BaCaCu2Si2 (space group P-3m1), (11-20) surface, 6.1 Å film
functional: GGA-PBEsol
surface energy: 1.04 J/m²